Calculated properties

| Crystal | Case | Theory | Remark | log₁₀ of the equilibrium fractional surface coverage of the undissociated molecule at 250 °C, reactions excluded |
|---|---|---|---|---|
| amorphous SiO2 with 4.1 OH per nm² | trimethylindium adsorbed, 1.45 nm² cell, gas at 10 Pa | transition-state theory on HSE06-D3(BJ)//r2SCAN+rVV10 | not checked against measurements; one patch of a glass that a learned potential made; the slab has a lower form | -7.1 |